First-principles data

According to HSE06 on r2SCAN geometries, an O atom (bonded to 1 In and 2 Ga; 3.06 Å from the defect) at an O vacancy (charge +2; the missing O was bonded to 3 In and 1 Zn; nearest metals In at 2.2 Å, In at 2.3 Å, In at 2.6 Å, Zn at 2.7 Å and Ga at 3.1 Å) in InGaZnO4 quenched into the amorphous state at 3 K ps⁻¹ (remark: such values missed their lab check; a learned potential made the glass) has a ¹⁷O C_Q of 6.03 MHz.
At the r2SCAN level, an O atom (bonded to 3 In; 2.75 Å from the defect) at an O vacancy holding two H (charge 0; as two H on metals; the missing O was bonded to 3 In and 1 Ga; nearest metals Ga at 1.9 Å, In at 2.3 Å, In at 2.6 Å, In at 2.6 Å and Ga at 3.3 Å) in amorphous 2:1:2 indium-gallium-zinc oxide (remark: such values missed their lab check; a learned potential made the glass) shows a ¹⁷O C_Q of 5.73 MHz and an EFG asymmetry parameter η of 0.82.
According to LAK on r2SCAN geometries, an O atom (bonded to 1 In and 3 Zn; 2.74 Å from the defect) at an O vacancy holding one H (charge +1; as H on metal; the missing O was bonded to 1 In and 3 Zn; nearest metals In at 1.9 Å, Zn at 2.0 Å, Zn at 2.0 Å, Zn at 2.3 Å and Zn at 3.4 Å) in amorphous In-Zn oxide (In:Zn = 1:3) (remark: such values missed their lab check; a learned potential made the glass; includes a lasting rearrangement of the glass) has a ¹⁷O C_Q of -2.23 MHz.
According to HSE06 on r2SCAN geometries, an O atom (bonded to 3 In and 1 Zn at 2.08 to 2.52 Å) in amorphous 10:1:1 indium-gallium-zinc oxide (quenched structure 3, no defects) (remark: such values missed their lab check; a learned potential made the glass) has a ¹⁷O C_Q of -2.75 MHz.